Simulation summary

compound & case & method & remark & result \\
\hline
dimer-reconstructed Si(100)-(2×1) surface with each dimer atom capped by one F & etch step F(g) → F (on its neighbour Si), with the surface's Si-Si parted (the first reaction of F• near the Ge-Si back bond of (*Si)2GeF2; once the site has reacted with 1 F2; Ge in place of the reacting Si atom), 1.18 nm² cell & HSE06-D3(BJ)//r²SCAN+rVV10 & not checked against measurements & reaction energy referenced to the separated reactants -2.95 eV \\
InGaZnO$_4$ (amorphous) & Ga atom (neighbours O at 1.81, 1.84, 1.84 and 1.91 Å; nearest metal In at 2.93 Å; 2.99 Å from the defect) at interstitial H (charge 0; as H on metal; nearest metals Zn at 1.8 Å, Zn at 2.7 Å, Ga at 3.0 Å, Ga at 3.3 Å and Ga at 3.3 Å) & HSE06 on r²SCAN geometries & a learned potential made the glass; this form is never the stable one in HSE06 & s-channel spin population in the atom's projector augmented-wave sphere -0.001 electrons; p-orbital spin population in the atom's PAW sphere -0.002 electrons; spin-up minus spin-down d occupation in the atom's PAW sphere 0.000 electrons \\
Cl-adsorbed Cu(100) (θ = 1.0 Cl/nm², initially adsorbate-free surface) & 1.01 nm² cell & r²SCAN+rVV10 & from a provisional projection & back-bond strength as mean ICOHP before modification, Cu–Cu bonds that stay intact at surface Cu bonding to 1 added Cl -0.91 eV; post-modification mean ICOHP of surviving Cu-Cu back bonds at surface Cu bonded to 1 added Cl -0.85 eV \\
aqueous cleavage of the B-O bond of [B(OH)F2-OSiH3]⁻ (a cluster model of borosilicate glass) by acid hydrolysis with H3O⁺ & 3 further explicit waters, etchant at 1 mol/L, dissociative path & ωB97M-V/C-PCM//B3LYP-D4 & this method missed its lab check & G$_{rel}$ of the reactant complex (RC) at 25 °C, with the infinitely separated reactants set to zero -9.4 kJ mol⁻¹; Gibbs energy of the first transition state relative to the separated reactants (B-O breaks, 25 °C) 35.1 kJ/mol; ΔG(separated reactants → intermediate) for bond cleavage without replacement at 25 °C 30.3 kJ mol⁻¹; Gibbs free energy of the product complex relative to the separated reactants at 25 °C 2.8 kJ mol⁻¹ \\